Task: estimate the r²SCAN+rVV10 result for a single Mn adatom at an A step (with a square microfacet) of Cu(111).
Answer: nearest-neighbour distance to Cu at the foot of the step 2.52 Å, adatom Bader charge at the step's foot 0.64 e and magnitude of the Hirshfeld spin moment at the step's foot 4.64 μB